| compound | space group | functional | E_f [eV per atom] |
|---|---|---|---|
| Nb2Ta2GeSi | P4mm | LDA | -0.4 |